FeCo2 (space group I4/mmm) / r2SCAN meta-GGA / highest magnetic moment on any atom: 2.99 Bohr magnetons / volume magnetization μ0M: 2.26 T / abs(P(EF)): 58 % / energy of the lowest non-ferromagnetic order relative to the ferromagnetic state: 239 meV per magnetic atom
Ti4MoCo (space group P3m1) / r2SCAN meta-GGA / highest magnetic moment on any atom: 1.17 Bohr magnetons / volume magnetization μ0M: 0.26 T / abs(P(EF)): 35 %
Ga7Ti8VF48 (space group P-1) / r2SCAN+U / density ρ: 3.77 g/cm³ / decomposition energy (negative if stable): 0 meV per atom
K4ZnP2 (space group R-3m) / r2SCAN meta-GGA / density ρ: 1.97 g/cm³ / decomposition energy (negative if stable): -75 meV per atom / crystal binding energy relative to isolated atoms: 2.19 eV per atom
TaV3C2 (001) (space group Imma) / r2SCAN meta-GGA / workfunction: 3.63 eV
Ti2GaN MAX phase / r2SCAN+rVV10 / E_form: -1.38 eV per atom
Zr2PtAl3 (10-10) (space group P63/mmc) / r2SCAN meta-GGA / surface energy σ: 1.71 J m-2
Pd4PbAs3 (space group Imm2) / r2SCAN meta-GGA / modulus of rigidity (G): 30 GPa / elastic modulus: 84 GPa
Pt2Ge5 (space group C2/c) / r2SCAN meta-GGA / lowest antisite pair formation energy: 1.16 eV
AgCu3Al4Se8 (space group P1) / a search for surface states (r2SCAN+rVV10) (remark: may differ on a face or cut of like energy) / computed intrusion of empty surface bands into the bulk gap: 0.00 eV / computed intrusion of filled surface bands into the bulk gap: 0.00 eV / computed total extent of surface states into the band gap: 0.00 eV
Pb5Te4Se (space group R-3m) / vdW-DF-cx / density ρ: 8.25 g/cm³ / decomposition energy (negative if stable): 4 meV per atom
In7GaP8 (space group F-43m), point defect Al_i / the study of a defect (r2SCAN+rVV10, against HSE06's band edges) / defect formation energy E_f (EF at midgap, most favorable chemical potentials): 2.60 eV / formation energy of the interstitial with the Fermi level at midgap, referenced to the pure element: 1.84 eV